Computed values

[GGA-PBEsol] CuInP2S6-type monolayer of CuBiP2Se6 in its polar form, the polar form is taken with its dipole pointing up, doped by two symmetric gates, carriers at 300 K, atoms held fixed, steps are vacuum above minus below, each extrapolated to the plane midway between the outermost atoms (remark: not checked against measurements): potential step ΔV at 10×10¹³ cm⁻² hole doping = 308.9 mV, potential step ΔV at 3×10¹³ cm⁻² hole doping = 322.6 mV, potential step ΔV at 1×10¹³ cm⁻² hole doping = 324.4 mV, electrostatic potential step Δφ in the undoped limit = 324.5 mV, step in electrostatic potential with 1×10¹³ excess electrons per cm² = 313.2 mV, step in electrostatic potential with 3×10¹³ excess electrons per cm² = 300.0 mV